{"formula": "Al₂AsP", "sg": "P4̄m2, tetragonal", "xc": "r2SCAN+rVV10", "shear modulus G [GPa]": 48, "Young's modulus (Y) [GPa]": 121}